First-principles data

With PBE0-D3(BJ)//ωB97X-D3(BJ), we obtain for the gas-phase dissociative electron attachment e⁻ + MePO3H2 → CH2P(O)(OH)2⁻ + H (parent molecule: methylphosphonic acid) (remark: not checked against measurements) a 0 K thermochemical threshold energy of 2.54 eV. Calculations on the formation of the W(NH2)2⁺/O⁻ ion pair in electron collisions with free WO(NH2)2 molecules with ωB97M-V//ωB97X-D3(BJ) (remark: not checked against measurements) yield a 0 K thermochemical threshold energy of 13.00 eV. With PBE0-D3(BJ)//ωB97X-D3(BJ), we obtain for the gas-phase dissociative ionization e⁻ + nPrCOOH → CH3CH2CHC(O)OH⁺ (rearranged) + H + 2 e⁻ (parent molecule: butyric acid) a 0 K thermochemical threshold energy of 10.46 eV. Calculations on the gas-phase dissociative ionization e⁻ + CH2(SiMe3)2 → (CH3)3SiCHSi(CH3)3 + H⁺ + 2 e⁻ (parent molecule: bis(trimethylsilyl)methane) with r²SCAN-D4//ωB97X-D3(BJ) (remark: not checked against measurements) yield a 0 K thermochemical threshold energy of 17.58 eV. With ωB97M-V//ωB97X-D3(BJ), we obtain for the gas-phase reaction e + CH3Br → CH2Br + H⁺ + 2e a 0 K thermochemical threshold energy of 17.71 eV. Calculations on the formation of the WF4⁺/H⁻ ion pair in electron collisions with free WHF4 molecules with CCSD(T)//ωB97X-D3(BJ) (remark: not checked against measurements) yield a 0 K thermochemical threshold energy of 10.64 eV. Calculations on the gas-phase dissociative ionization e⁻ + Rh(allyl)(CO)3 → Rh(allyl)(CO)2⁺ + CO + 2 e⁻ with PBE0-D3(BJ)//ωB97X-D3(BJ) (remark: not checked against measurements) yield a 0 K thermochemical threshold energy of 8.37 eV. Calculations on the reaction CF3CH2OH(g) + e⁻ → CF3⁻(g) + CH2OH⁺(g) + e⁻ (parent molecule: 2,2,2-trifluoroethanol) with ωB97M-V//ωB97X-D3(BJ) (remark: not checked against measurements) yield a 0 K thermochemical threshold energy of 9.76 eV. With B2GP-PLYP-D3(BJ)//ωB97X-D3(BJ), we obtain for the gas-phase dissociative ionization e⁻ + IrCp(NMe3) → IrCp + NMe3⁺ + 2 e⁻ (remark: not checked against measurements) a 0 K thermochemical threshold energy of 9.62 eV. With r²SCAN-D4//ωB97X-D3(BJ), we obtain for the gas-phase dissociative electron attachment e⁻ + HONO → N(OH)⁻ + O (parent molecule: nitrous acid) (remark: not checked against measurements) a 0 K thermochemical threshold energy of 5.68 eV. With PBE0-D3(BJ)//ωB97X-D3(BJ), we obtain for the gas-phase reaction e + C5F12 → CF3CFCF2CF2CF3 + F⁺ + 2e (parent molecule: perfluoropentane) a 0 K thermochemical threshold energy of 22.13 eV. Calculations on the formation of the SiF2⁺/H⁻ ion pair in electron collisions with free SiHF2 molecules with r²SCAN-D4//ωB97X-D3(BJ) (remark: not checked against measurements) yield a 0 K thermochemical threshold energy of 11.76 eV. Calculations on the gas-phase dissociative ionization e⁻ + RhF(CO)2 → RhF(CO) + CO⁺ + 2 e⁻ with ωB97M-V//ωB97X-D3(BJ) (remark: not checked against measurements; a ground state's spin is unsure) yield a 0 K thermochemical threshold energy of 15.86 eV. Calculations on dissociative electron attachment to gas-phase NbF2Cl2 yielding Cl⁻ and NbF2Cl with r²SCAN-D4//ωB97X-D3(BJ) (remark: not checked against measurements) yield a 0 K thermochemical threshold energy of 0.66 eV. Calculations on dissociative ionization of gaseous GeH2(AsH3) by electron impact to give GeH2 + AsH3⁺ + 2 e⁻ with r²SCAN-D4//ωB97X-D3(BJ) (remark: not checked against measurements) yield a 0 K thermochemical threshold energy of 10.54 eV. Calculations on the gas-phase reaction e + BH2 → BH + H⁺ + 2e with CCSD(T)//ωB97X-D3(BJ) (remark: not checked against measurements) yield a 0 K thermochemical threshold energy of 17.00 eV. Calculations on the gas-phase dissociative ionization e⁻ + HfCl(OH)2 → Hf(OH)2 + Cl⁺ + 2 e⁻ with B2GP-PLYP-D3(BJ)//ωB97X-D3(BJ) (remark: not checked against measurements) yield a 0 K thermochemical threshold energy of 18.01 eV. With PBE0-D3(BJ)//ωB97X-D3(BJ), we obtain for the gas-phase dissociative electron attachment e⁻ + AsH2Ph → AsH2⁻ + Ph (remark: not checked against measurements) a 0 K thermochemical threshold energy of 1.88 eV. With ωB97M-V//ωB97X-D3(BJ), we obtain for the formation of the CHF2CF⁺/F⁻ ion pair in electron collisions with free CHF2CF2 molecules (parent molecule: 1,1,2,2-tetrafluoroethyl radical) (remark: not checked against measurements) a 0 K thermochemical threshold energy of 11.38 eV. Calculations on the gas-phase dissociative electron attachment e⁻ + SnF4(AsH3) → SnF3(AsH3) + F⁻ with PBE0-D3(BJ)//ωB97X-D3(BJ) (remark: not checked against measurements) yield a 0 K thermochemical threshold energy of 1.25 eV. Calculations on the gas-phase dissociative ionization e⁻ + Ti(CH2SiMe3)Cl3 → TiCl3⁺ + CH2SiMe3 + 2 e⁻ with PBE0-D3(BJ)//ωB97X-D3(BJ) (remark: not checked against measurements) yield a 0 K thermochemical threshold energy of 11.33 eV. With ωB97M-V//ωB97X-D3(BJ), we obtain for the gas-phase ion-pair formation e⁻ + MoO2Cl(NEtMe) → MoO2(NEtMe)⁺ + Cl⁻ + e⁻ (remark: not checked against measurements) a 0 K thermochemical threshold energy of 8.69 eV. Calculations on the gas-phase dissociative electron attachment e⁻ + SiMe3(NCO) → SiMe3 + NCO⁻ with PBE0-D3(BJ)//ωB97X-D3(BJ) (remark: not checked against measurements) yield a 0 K thermochemical threshold energy of 1.83 eV. Calculations on the gas-phase ion-pair formation e⁻ + Ge(OH)(dmamp) → Ge(OH)⁻ + dmamp⁺ (rearranged) + e⁻ (dmamp: 1-dimethylamino-2-methyl-2-propoxo) with ωB97M-V//ωB97X-D3(BJ) (remark: not checked against measurements) yield a 0 K thermochemical threshold energy of 8.61 eV. With ωB97M-V//ωB97X-D3(BJ), we obtain for the gas-phase dissociative electron attachment e⁻ + SiMeF → SiF⁻ + CH3 (remark: not checked against measurements) a 0 K thermochemical threshold energy of 2.54 eV. Calculations on the gas-phase dissociative ionization e⁻ + RuMeCl → RuMe⁺ + Cl + 2 e⁻ with r²SCAN-D4//ωB97X-D3(BJ) (remark: not checked against measurements; a ground state's spin is unsure) yield a 0 K thermochemical threshold energy of 11.28 eV. Calculations on dissociative ionization of gas-phase CH2CHO by electron impact to give C2H3⁺ + O + 2e⁻ (parent molecule: vinoxy radical) with ωB97M-V//ωB97X-D3(BJ) (remark: not checked against measurements) yield a 0 K thermochemical threshold energy of 13.97 eV. With PBE0-D3(BJ)//ωB97X-D3(BJ), we obtain for the gas-phase dissociative ionization e⁻ + AlMe → Al⁺ + CH3 + 2 e⁻ (remark: not checked against measurements) a 0 K thermochemical threshold energy of 9.02 eV. Calculations on the gas-phase dissociative electron attachment e⁻ + SnCl3(NHtBu) → SnCl2(NHtBu)⁻ + Cl with PBE0-D3(BJ)//ωB97X-D3(BJ) (remark: not checked against measurements) yield a 0 K thermochemical threshold energy of 0.29 eV. Calculations on the gas-phase dissociative ionization e⁻ + Hf(EtCp)(NMe2)3 → Hf(EtCp)(NMe2)2 + NMe2⁺ + 2 e⁻ with PBE0-D3(BJ)//ωB97X-D3(BJ) (remark: not checked against measurements; a ground state's spin is unsure; the ion is taken intact, though it has a lower isomer) yield a 0 K thermochemical threshold energy of 12.38 eV. With ωB97M-V//ωB97X-D3(BJ), we obtain for dissociative ionization of gas-phase PHCl2 by electron impact to give PCl2⁺ + H + 2e⁻ (remark: not checked against measurements) a 0 K thermochemical threshold energy of 11.56 eV. With ωB97M-V//ωB97X-D3(BJ), we obtain for the gas-phase dissociative ionization e⁻ + BMe2(OH) → BMe(OH)⁺ + CH3 + 2 e⁻ (remark: not checked against measurements) a 0 K thermochemical threshold energy of 10.50 eV.